Computed values

IrCu2Al4 in Cmmm, No. 65 by DFT-r2SCAN => theoretical band gap 0.00 eV
Sr3Sc(BO3)3 in R-3, No. 148 by DFT-r2SCAN => electron effective mass m* 20.00 m_e
RbTl2CaCl5 in Immm, No. 71 by r²SCAN+rVV10 => theoretical spin-orbit-corrected direct band-gap energy 4.03 eV
Pd3Pt2Cu4 in C2/m, No. 12 by DFT-r2SCAN => theoretical band gap 0.00 eV
Ti2FePdPt2Al2 in P-4m2, No. 115 by DFT-r2SCAN => formation energy per atom -0.86 eV/atom
ordered In0.5Al0.5Cl3 in C2, No. 5 by r²SCAN + spin-orbit coupling => spin splitting of the valence band 12 meV, spin-splitting parameter α of the valence band 0.07 eV Å, conduction-band spin splitting 0.00 meV
Ta3Nb2Mo in P2_1/m, No. 11 by DFT-r2SCAN => dNN(Ta–Mo) 2.77 Å, dNN(Nb–Mo) 2.78 Å, NN Nb–Nb separation 2.81 Å, NN Ta–Ta separation 2.81 Å
Sr2YPd4Ga3 in P-4m2, No. 115 by DFT-r2SCAN => formation energy per atom -0.76 eV/atom